Computed values

1. BAlAsSb in P3m1, (11-20) surface, 5.6 Å film: DFT-LDA ionization energy 4.37 eV
2. magnesium orthostannate(010) surface in Pbam, thickness t = 4.9 Å: GGA-PBE ionization energy 6.20 eV
3. θ-aluminum oxide(100) surface in C2/m, thickness t = 11.5 Å: HSEsol ionization energy 8.28 eV
4. beta-cuprous chloride(112̄0) surface, thickness t = 7.4 Å: DFT-LDA ionization energy 5.55 eV
5. hafnium orthosilicate(100) surface in Pmn2₁, thickness t = 8.9 Å: GGA-PBE ionization energy 5.68 eV
6. Ga2TeSe in P63mc, sheet, 3 layers: revTPSS (remark: doubtful) ionization energy 4.56 eV
7. S1 Te1 W1 in R3m, 2D slab, 2-layer stack: r2SCAN+rVV10 (remark: doubtful) ionization energy 5.93 eV
8. magnesium phosphide(112̄0) surface in P3̄m1, thickness t = 10.3 Å: HSE06@PBE ionization energy 4.77 eV